Simulation summary

- c-In2O3, V_{In}, on the In site with 6 O neighbours at a mean 2.19 Å, net spin 3 μB at charge +2 and 2 μB at charge +1: HSE06 + one-dimensional multiphonon theory (remark: the same atoms are lower as another defect; the spin is unsure; from an extrapolated curve; other routes probably dominate; such values missed their lab check badly, and real capture can be far faster) direct NMP electron capture cross section, 300 K, charge state +2 4e-17 cm², direct NMP electron capture cross section, 150 K, charge state +2 1.2e-17 cm², direct NMP electron capture cross section, 450 K, charge state +2 9.9e-17 cm², electron trapping coefficient at 300 K via direct multiphonon emission, trap charge state +2 prior to capture 1e-09 cm³/s, thermal activation energy of σ_n near 300 K, electron capture at q = +2 0.06 eV
- Ga–O bond cleavage in Ga(OH)2(H2O)-OGa(OH)2(H2O) (Ga2O3 cluster model) by HO2⁻ in aqueous solution with the anion's O–O bond left intact, 3 further explicit waters, etchant at 1 mol/L, a path on which the metal first binds the new group: LC-ωPBE-D3(BJ)/SMD//B3LYP-D4 (remark: this method missed its lab check; includes the metal's uptake of water; the metal may hold too few waters; forms with a further bridge, which can be much lower, were left out) Gibbs free energy of the third intermediate (bond intact, new non-water ligand on the metal) relative to the separated reactants at 25 °C -47.2 kJ/mol, TS4 Gibbs energy ΔG referenced to the separate reactants at 25 °C (Ga–O bond rupture) -11.3 kJ/mol, relative free energy of the product complex (PC) at 25 °C, with the sum of the isolated reactants set to zero -28.0 kJ/mol
- reaction MoO2(acac)2* + O* → MoO2(acac)* + CH3C(O)2CHC(CH3)O* on Mo(111), acac: acetylacetonate: harmonic transition-state theory on r2SCAN+rVV10//rev-vdW-DF2 (remark: the same calculation in rev-vdW-DF2 missed its lab check on barriers; the saddle is only one stage's, and another may be higher; the barrier may be too low, as DFT didn't follow the whole path; DFT didn't follow the whole path) log10 k_fwd (s⁻¹ per site, unit coverages) at 200 °C -1.7, log10 k_fwd (s⁻¹ per site, unit coverages) at 300 °C 0.8, log10 k_fwd (s⁻¹ per site, unit coverages) at 400 °C 2.5, 300 °C reverse rate constant per site at unit coverages, log10(k/s⁻¹) -3.8
- overlayer of C atoms on β-Mo2N(001) (mixed Mo/N termination), 1.08 nm² cell: r2SCAN+rVV10//rev-vdW-DF2 (remark: not checked against measurements; the surface itself rearranges) mean reaction energy per adsorbate for forming the adlayer from CH4(g) and H2(g), at 6.5 nm⁻² 1.14 eV, mean reaction energy per adsorbate for forming the adlayer from CH4(g) and H2(g), at 7.4 nm⁻² 1.25 eV
- m-Hf0.5Zr0.5O2 (100) slab in vacuum (P21/c, 6 cation layers), Hf and Zr in alternate planes, with 1 × (O added as a peroxide) on each face per 27 Å² cell: r2SCAN+rVV10 (remark: not checked against measurements; the k-mesh can miss a band edge) depth of the valence band maximum below the higher of the two surface vacuum levels 7.66 eV, IP (surface with the lower vacuum level) 6.73 eV, electron affinity χ on the side with the higher vacuum level 4.54 eV, E_EA on the low-vacuum-level side of the slab 3.61 eV, calculated band gap E_g (counting any surface states) 3.1 eV
- Be–Pd pair (neutral atoms, isolated), lowest electronic state found, the interaction energy over the bare nuclei's repulsion: scalar-relativistic r2SCAN (remark: not checked against measurements) interatomic screening function at 0.9 Å separation 0.0164, interatomic screening function at 1 Å separation 0.0105, interatomic screening function at 1.1 Å separation 0.00649, interatomic screening function at 1.2 Å separation 0.00373, interatomic screening function at 1.3 Å separation 0.00181, interatomic screening function at 1.4 Å separation 0.000460
- orthorhombic PdSi (space group Pnma), randomly placed Pd vacancies, 6.2 per 100 lattice sites, or 12% of the Pd sites: LDA on PBEsol geometries (remark: a cell changed shape, which a film might not allow) density of states at the Fermi level 0.28 states/(eV atom)
- orthorhombic AlZr (space group Cmcm), randomly placed Zr vacancies, 6.2 per 100 lattice sites, or 12% of the Zr sites, atoms at rest, averaged over directions: PBEsol + Kubo-Greenwood (remark: not checked against measurements; many defects may have changed form on relaxing) residual resistivity ρ_0 158 micro-ohm cm, ratio of residual resistivity ρ_0 to defect content 25 μΩ cm per % of sites
- SO2 adsorbed on bare Ru(0001), coverage 0.99 per nm², intact: r2SCAN+rVV10 shortest adsorbate–surface S–Ru distance 2.35 angstrom, shortest adsorbate–surface O–Ru distance 2.08 angstrom, largest change in S-O bond length on adsorption 0.128 angstrom
- fluorinated bixbyite Y2O3(111), with 3.1 F per nm², reaction Y* + 3 F* + 3 HCl(g) → Y vacancy + YCl3(g) + 3 HF(g) at a top Y atom (originally bonded to 3 O and 3 F), 1.94 nm² cell: HSE06-D3(BJ)//r2SCAN+rVV10 (remark: r2SCAN+rVV10 missed its lab check on which materials etch) overall reaction energy, normalised to the number of atoms removed 8.49 eV
- zinc-blende Si0.5Ge0.5, V_{Si}–P_{Si}, an ordered alloy, charge 0, spin 1/2, about C1 symmetry, nucleus: Ge with 1 P at 2.44 Å and 2 Si at 2.48 to 2.49 Å, 3.48 Å from the atom with the most spin: DD-PBE0 on HSE06 geometries (remark: the ground state is unsure) local spin population from Voronoi analysis 0.032 electrons
- YAl3N4 (space group Cm), Na on Al's site, an ordered alloy, on the 2a site with 4 N neighbours at a mean 1.95 Å: DD-RSH-CAM ZPL (e⁻ capture at q = -1) 2.40 eV, Franck–Condon relaxation energy on electron trapping by the -1 charge state 0.79 eV, average phonon energy for electron capture in charge state -1 66 meV, lower bound on the HR factor for electron capture at charge -1 12.0, classical barrier for nonradiative electron capture in the -1 charge state 0.83 eV, E_em (radiative e⁻ capture, initial charge -1) 1.62 eV
- gas-phase dissociative electron attachment e⁻ + GeH2(OMe) → GeH2 + OCH3⁻: CCSD(T)//ωB97X-D3(BJ) (remark: not checked against measurements) thermochemical threshold E_th(0 K) 1.12 eV
- breaking of the Si–O bond by an aqueous OH⁻ ion in a Si(NH2)2(OH)-OSiH3 cluster representing silicon oxynitride, 3 further explicit waters, etchant at 1 mol/L, associative path: ωB97M-V/SMD//B3LYP-D4 (remark: this method missed its lab check) activation free energy at 25 °C (largest rise from the reactants or any earlier minimum) 58.0 kJ/mol, log10 of the pseudo-first-order Eyring rate constant per bond in s⁻¹ at 25 °C and 1 mol/L etchant 2.6, Eyring log(k_2/M⁻¹ s⁻¹) per bond at 25 °C and infinite dilution 3.9
- the gas-phase dissociative ionization e⁻ + HfCl3(NH2) → HfCl3⁺ + NH2 + 2 e⁻: ωB97M-V//ωB97X-D3(BJ) (remark: not checked against measurements) thermochemical threshold E_th(0 K) 12.44 eV
- aqueous cleavage of the Si-F bond of Si(SiH3)3-F (a cluster model of silicon after a halogen's etch) by water (helped by F⁻), 3 further explicit waters, etchant at 1 mol/L, associative path: r2SCAN-D4/SMD//B3LYP-D4 (remark: this method missed its lab check; the change with temperature is unreliable) log10 of the pseudo-first-order Eyring rate constant per bond in s⁻¹ at 80 °C and 1 mol/L etchant 3.7